Simulation summary

With r2SCAN, we obtain for tetragonal Ba2Rh4Sn3Bi (P-4m2, no. 115) an occupation n_5p per Sn atom of 2.8, a mean energy of the filled tin 5p states measured from the Fermi level of -2.84 eV, an occupation n_6s per Bi atom of 1.7, a mean energy of the filled bismuth 6s states measured from the Fermi level of -11.24 eV, an occupation n_6p per Bi atom of 3.4 and a mean energy of the filled bismuth 6p states measured from the Fermi level of -3.23 eV.